DFT results

SCAN run on SiPb [I-4m2] finished: V/N = 23.8 Å³/atom
MACE-MPA-0 (machine-learned potential) run on Mg3AuIn2 [P4/mmm] (remark: without LO-TO splitting) finished: maximum zone-center phonon frequency (no LO-TO splitting) = 218 cm-1